Calculated properties

At the SCAN level, triclinic CsHg2O2 (P-1) shows a magnetic moment per atom of 0.00 μ_B/atom.
According to r2SCAN, CrPd5Ag4 (R-3m) has a magnetic moment per atom of 0.00 μ_B/atom.